DFT results

K4ZnAs2 [R-3m], (11-20) surface, 8.5 Å film / DFT-PBEsol / surface energy 0.32 J/m2
(11-20)-oriented Cr2WP3 surface [P-6m2, hexagonal], 7.8 Å thick / DFT-PBE (remark: doubtful) / work function 4.61 eV
(11-20)-oriented Li5NCl2 surface [R-3m, rhombohedral], 3.6 Å thick / DFT-PBEsol / electron affinity 1.92 eV
AlBP2 [C2/m], Ge substituting for P (next to 1 Al, 2 B and 1 P), 1 in 24 / DFT (LDA) (remark: doubtful: it includes the strain energy of another functional's geometry) / substitution energy 0.81 eV